First-principles data

Q: What does r²SCAN with HSE06's shift give for a-Ge₀.₃₆Si₀.₁₄Se₀.₅ (remark: a learned potential made the glass; this method failed a lab check: Tauc gap, between like materials)?
A: The calculated Tauc gap energy ET is 1.09 eV.

Task: estimate the r²SCAN result for a-Al₀.₉₂Sc₀.₀₈O₁.₅ (remark: a learned potential made the glass).
Answer: static k value 9.02